Calculated properties

With HSE06 on r²SCAN geometries, we obtain for an O atom (neighbours Zn at 1.93 Å (which has 4 O), In at 2.01 Å (3 O), In at 2.12 Å (5 O); 2.68 Å from the defect) at an O vacancy (charge +1; the missing O was bonded to 3 In and 1 Zn; nearest metals In at 1.6 Å, In at 2.0 Å, In at 2.8 Å, Zn at 2.8 Å and Zn at 3.3 Å) in low-density amorphous InGaZnO<sub>4</sub> (5.24 g/cm³) (remark: not checked against measurements; a learned potential made the glass; this form is never the stable one in HSE06) a ¹⁷O a<sub>iso</sub> of -39.7 MHz, a ¹⁷O HFC tensor principal value of least magnitude of -21.9 MHz, an intermediate-magnitude principal value of the ¹⁷O hyperfine tensor of -22.6 MHz and a ¹⁷O hyperfine principal value (largest in magnitude) of -74.7 MHz.